Calculations on a (110) slab of tetragonal niobium arsenide (NbAs) (space group I41md) (slab thickness = 6.1 Å) with SevenNet-0 (machine-learned potential) yield a surface formation energy of 1.39 J/m^2. With PBE+D3, we obtain for the (11-20) surface of Ga2AlP2Sb (space group P3m1) (4.0 Å film) (remark: doubtful: it includes the strain energy of another functional's geometry) a surface formation energy of 0.65 J/m^2. With PBEsol, we obtain for a (11-20) slab of rhombohedral cesium cadmium phosphide (CsCd4P3) (space group R-3m) (slab thickness = 4.3 Å) a surface formation energy of 0.41 J/m^2. Calculations on a (001) slab of B1 MgO (slab thickness = 4.3 Å) with PBE+D4 (remark: doubtful: it includes the strain energy of another functional's geometry) yield a surface formation energy of 1.14 J/m^2. In experiments on it, the surface energy is 1.2 J/m² ((001) face, extrapolated to 0 K).